Computed values

crystal	symmetry	case	method	remark	result
Heusler AlCu<sub>2</sub>Sc	-	-	r2SCAN+SOC	-	electronic DOS in a window of about ±0.2 eV centered on the Fermi energy 0.372 states/eV per atom; Fermi velocity averaged over the Fermi surface 5.915 10⁵ m/s
In<sub>2</sub>RbSe<sub>4</sub>Tl	P-6m2, no. 187	-	LDA	doubtful: it includes the strain energy of another functional's geometry	E<sub>form</sub> -0.66 eV per atom
Ru<sub>3</sub>W<sub>4</sub>	R3m, no. 160	-	MACE-MPA-0 (machine-learned potential)	-	C<sub>44</sub> 53.86 GPa; VRH Poisson's ratio 0.407; longitudinal sound velocity v<sub>l</sub> (polycrystalline) 4.617 km/s; polycrystalline transverse sound velocity 1.830 km/s; Debye temperature derived from elastic moduli 249.8 K
InNbRu<sub>2</sub>	Fm-3m, no. 225	-	GGA-PBEsol	-	average volume per atom 15.7 Å^3/atom
CaMnSn	P4/nmm, no. 129	-	GGA-PBEsol	-	magnetic moment 0.00 μ_B/atom
Cu<sub>2</sub>O<sub>4</sub>SnZn	C2/m, no. 12	-	GGA-PBEsol	-	average volume per atom 12.4 Å^3/atom
NiPt<sub>2</sub>W	I4/mmm, no. 139	at the lattice parameters of WRu<sub>2</sub>Ni	GGA-PBEsol	-	magnetic moment 0.00 μ_B/atom
ZnSnCl6	R-3	on the lattice of CdSnCl6	GGA-PBEsol	without LO-TO splitting	highest Γ-point phonon frequency 287 1/cm
CGaOY	R-3m, no. 166	-4.5% uniaxial deformation along [1-100]	MVS	-	calculated bandgap 0.76 eV
CrMoNi8	P4/m	-	MS-B86bl	-	E<sub>form</sub> 0.00 eV per atom
Cl<sub>2</sub>Na	C2/m, no. 12	-	PET-OMAD-S (machine-learned potential)	-	lowest optical-branch frequency at the BZ center (negative for an imaginary mode) 51.84 1/cm
BeCl<sub>3</sub>Rb	Cmc2<sub>1</sub>, no. 36	-	LDA	-	hole conductivity effective mass (directional harmonic mean) 2.194 mₑ